Computed values

[DFT-r2SCAN] orthorhombic Pmc2₁ MgZnO₂ with Mo at 2.6×10²¹ cm⁻³ on 12.5% of Zn sites, chemically ordered alloy, supercell of neutral dopants, lattice constants from undoped r2SCAN, m dopant site, SOC not included (remark: not checked against measurements; the host is distorted throughout the cell; another form is close in energy, and other methods may prefer it; the valence band edge is ill-defined): theoretical mean energy of the majority-spin Mo d level in the gap (above the valence band edge) = 2.04 eV, theoretical bottom of the majority-spin Mo d level in the gap (above the valence band edge) = 1.65 eV, theoretical top of the majority-spin Mo d level in the gap (above the valence band edge) = 2.13 eV, filling of the majority-spin Mo d level in the gap = 100 %, share on Mo of the majority-spin Mo d level in the gap = 68 %
[LAK on r2SCAN geometries] Mo-substituted cubic SrTiO₃ (Pm-3m) ([Mo] = 2.1×10²¹ cm⁻³, 12.5% of Ti sites), non-SOC calculation, ordered array of neutral impurities, host at its undoped r2SCAN lattice constants (remark: not checked against measurements; its carriers are neither clearly free nor bound): theoretical mean energy of the majority-spin Mo d level in the gap (above the valence band edge) = 2.25 eV, theoretical bottom of the majority-spin Mo d level in the gap (above the valence band edge) = 1.82 eV, theoretical top of the majority-spin Mo d level in the gap (above the valence band edge) = 2.47 eV, filling of the majority-spin Mo d level in the gap = 63 %, share on Mo of the majority-spin Mo d level in the gap = 62 %